Computed values

MnFeTe2, sheet / PW91 / net spin moment 0.95 μ_B/atom
CuFeBC [Amm2] / DFT-r2SCAN (remark: not the ground state) / net spin moment 0.49 μ_B/atom
CuCoLaSi₂ [I4̄m2] / DFT-PBEsol / net spin moment 0.12 μ_B/atom
NiCu₂Se₃ [P6̄m2] / DFT-r2SCAN / net spin moment 0.19 μ_B/atom
PtCo₆Fe [P4/mmm], (110)-plane biaxial strain: +1.5% / DFT-PBEsol / net spin moment 1.61 μ_B/atom
Fe₃MnRb₂F₁₀ [P1̄] / DFT-r2SCAN / net spin moment 0.06 μ_B/atom
CoLiF₄ [P2₁/c], uniaxial strain ε = -2% along [100] / PBE0 (remark: not the ground state) / net spin moment 0.67 μ_B/atom
B2 CoSi / WC / net spin moment 0.24 μ_B/atom
Eu2OTe [R-3m] / DFT-PBE / net spin moment 3.50 μ_B/atom
Al₂NiLi [Fm3̄m], with the lattice vectors of LiIrAl₂ / DFT-PBEsol / net spin moment 0.00 μ_B/atom
MnFeBr6 [R3] / DFT-PBEsol / net spin moment 0.12 μ_B/atom
Al₂CuCo [P4/mmm], P = 4 GPa / DFT-r2SCAN / net spin moment 0.15 μ_B/atom
Fe₂OSe [R3̄m], with the lattice vectors of Cd₂OSe / revPBE / net spin moment 1.89 μ_B/atom
FeMgK₂F₆ [C2/m] / DFT-PBE / net spin moment 0.40 μ_B/atom
Pd₂RuMn [Pmmm] / DFT-PBE (remark: not the ground state) / net spin moment 0.90 μ_B/atom
LiZnCoF6 [P42nm] / DFT-r2SCAN / net spin moment 0.45 μ_B/atom